{"compound": "Ag2Cs3Cl2Br3", "space_group": "I4/mmm, tetragonal", "system": "+2% uniaxial deformation along [110]", "method": "DD-r2SCANH+SOC", "computed direct band gap [eV]": 5.649}
{"compound": "AlGa2Y2N5", "space_group": "R3m, rhombohedral", "method": "HLE16", "computed direct band gap [eV]": 2.563}